Computed values

At the HSE06 on r²SCAN geometries level, an O atom (bonded to 1 In and 2 Ga; 3.97 Å from the defect) at interstitial H (charge +1; as a hydroxyl; nearest metals Ga at 2.4 Å, Zn at 2.6 Å, In at 2.6 Å, Ga at 2.7 Å and Zn at 2.9 Å) in amorphous In-Ga-Zn oxide (In:Ga:Zn = 1:3:2) (remark: such values missed their lab check; a learned potential made the glass) shows a ¹⁷O quadrupolar coupling constant C_Q of 4.83 MHz.

According to r²SCAN with semicore states, an O atom (bonded to 2 In, 1 Ga and 1 Zn at 1.90 to 2.25 Å) in low-density a-InGaZnO4 (ρ = 5.53 g/cm³) (defect-free, melt-quenched sample 7) (remark: such values missed their lab check; a learned potential made the glass) has a ¹⁷O quadrupolar coupling constant C_Q of -2.74 MHz.